{"compound": "SrRuO3/t-BaTiO3 (P4mm)/SrRuO3 (001) junction with RuO2-terminated electrodes at zero bias (short circuit)", "system": "13 cation planes thick, ending in BaO, cubic perovskite SrRuO3 strained to fit the film, abrupt single-domain model, at the interface that the polarization points toward", "method": "r2SCAN+rVV10", "remark": "not checked against measurements", "number of contacts per unit area between film O and electrode Ru atoms [per nm²]": 6.4, "length of the shortest contact between oxygen in the film and ruthenium in the electrode [angstrom]": 2.04, "average O(film)–Ru(electrode) bond length [angstrom]": 2.04, "number of contacts per unit area between film Ba and electrode O atoms [per nm²]": 25.4, "length of the shortest contact between barium in the film and oxygen in the electrode [angstrom]": 2.82, "average Ba(film)–O(electrode) bond length [angstrom]": 2.82}